Simulation summary

We ran optB86b-vdW on hexagonal Sr₃AlPO₃ in P6₃/mmc (remark: doubtful: it includes the strain energy of another functional's geometry) and found that its E_f is -2.38 eV/atom.

When monoclinic ZrHf₂S₂Se₄ in C2 is calculated with BEEF-vdW, the E_f is -1.43 eV/atom.

We ran PET-OMat-S (machine-learned potential) on Zn8S6SeTe in R3m and found that its E_f is -0.73 eV/atom.

When rhombohedral Zn₂HfSnO₆ in R3 is calculated with RPA@r²SCAN, the E_f is -2.31 eV/atom.

We ran OFR2 on orthorhombic Cd₃S₂Se in Cmc2₁ (remark: doubtful: it includes the strain energy of another functional's geometry) and found that its E_f is -0.71 eV/atom.

We ran rVV10 on Pb7Se2Te5 in C2/m (remark: doubtful: it includes the strain energy of another functional's geometry) and found that its E_f is -0.43 eV/atom.

We ran MACE-MPA-0 (machine-learned potential) on K2AuBr4 in P4/mmm and found that its E_f is -1.24 eV/atom.

We ran vdW-DF2 on MgCd2SSe2 in Cmc21 and found that its E_f is -1.03 eV/atom.

We ran MACE-MPA-0 (machine-learned potential) on rhombohedral Sc₂Al₃Ge in R3̄m and found that its E_f is -0.46 eV/atom.

We ran HSE on trigonal Zr₃Hf₂AlC₂ in P3m1 (remark: doubtful: it includes the strain energy of another functional's geometry) and found that its E_f is -0.67 eV/atom.

We ran PET-MAD-S 1.6 (machine-learned potential) on orthorhombic TiNb₂C₂ in Immm and found that its E_f is -0.77 eV/atom.

We ran PET-MAD-S 1.6 (machine-learned potential) on trigonal NaRhS₂ in P3̄m1 and found that its E_f is -0.96 eV/atom.

When hexagonal Y₂S in P6₃mc is calculated with DFT-LDA, the E_f is -1.48 eV/atom.

When B4PAsSb2 in Pmm2 is calculated with r²SCAN, the E_f is 0.12 eV/atom.

When hexagonal Ti₄InC₂Se in P6̄m2 is calculated with r²SCAN, the E_f is -1.04 eV/atom.

We ran r²SCAN+rVV10 on orthorhombic NbCo₅ in Cmmm and found that its E_f is 0.01 eV/atom.

When tetragonal LiCu₂PSe₄ in I4̄2m is calculated with r²SCAN+D4+SOC, the E_f is -0.43 eV/atom.

We ran PET-OMat-S (machine-learned potential) on tetragonal La₂Ta₃NbRu₆ in I4mm and found that its E_f is -0.28 eV/atom.

When orthorhombic SiWO₅ in Amm2 is calculated with r²SCAN, the E_f is -2.21 eV/atom.

When tetragonal Ta₂CuAs₄ in P4̄m2 is calculated with DFT-LDA (remark: doubtful: it includes the strain energy of another functional's geometry), the E_f is -0.11 eV/atom.

When monoclinic K₂ZrCl₂I₄ in C2/m is calculated with PET-OMat-S+D3(BJ) (machine-learned potential), the E_f is -1.74 eV/atom.

When monoclinic AlInV₂O₈ in C2/m is calculated with DFT-LDA, the E_f is -2.65 eV/atom.

We ran GGA-PBEsol on tetragonal Ag₂MnGeS₄ in I4̄ and found that its E_f is -0.33 eV/atom.

When PbGe5Si2 in Pmm2 is calculated with PET-OMAD-S (machine-learned potential), the E_f is 0.12 eV/atom.

When LaRu2Ga2B in P4/mmm is calculated with r²SCAN, the E_f is -0.68 eV/atom.

We ran BEEF-vdW on triclinic HfSnPtSe₅S in P1 and found that its E_f is -0.64 eV/atom.

We ran GGA-PBEsol on rhombohedral Pb₈S₃Se₄Te in R3m and found that its E_f is -0.52 eV/atom.

When orthorhombic Ag₄Zn₂InGa in Cmmm is calculated with GGA-PBEsol, the E_f is -0.01 eV/atom.

When cubic MnPd₂Pb in Fm3̄m is calculated with optB86b-vdW, the E_f is -0.12 eV/atom.

We ran DFT-LDA on orthorhombic GaAlAs₂ in Pmm2 (remark: doubtful: it includes the strain energy of another functional's geometry) and found that its E_f is -0.39 eV/atom.

When rhombohedral VFeF₆ in R3̄ is calculated with r²SCAN+rVV10, the E_f is -2.98 eV/atom.

When hexagonal Cd₃Ag₃Al₂ in P6̄2m is calculated with optB88-vdW (remark: doubtful: it includes the strain energy of another functional's geometry), the E_f is 0.06 eV/atom.